With r2SCAN+rVV10, we obtain for a surface O atom (bonded to 2 Ta; 1.9 Å below the adsorbate-free surface's top heavy atom) beside the adsorbed product of the step O-Ti(NMe2)3* + H2O → O-Ti(NMe2)2(OH)* + HNMe2 (earlier: Ti(NMe2)4 binds at O-H and loses NMe2 as HNMe2) on a-Ta₂O₅ functionalized with OH at 4.7 groups/nm² (0.79 nm⁻² coverage) (remark: one small patch, and a learned potential made the glass; the surface is metastable, as it has a lower form; the product may have lower forms) a shortest O–Ta bond of 1.93 Å and an O-Ta bond length (max) of 1.95 Å.